{"formula": "MgLi₂SiS₄", "sg": "P1, no. 1", "xc": "HSE06 hybrid DFT", "computed E_gap [eV]": 3.39}
{"formula": "WMoP2As2", "sg": "Cm", "case": "+0.75% biaxial strain in the (010) plane", "xc": "r2SCAN meta-GGA", "computed E_gap [eV]": 0.00}
{"formula": "TaCo", "sg": "P2₁/m, no. 11", "xc": "AM05", "computed E_gap [eV]": 0.00}
{"formula": "Pd6NiAg", "sg": "P4/mmm", "case": "+1% uniaxial strain along [001]", "xc": "PBEsol+DMFT", "computed E_gap [eV]": 0.00}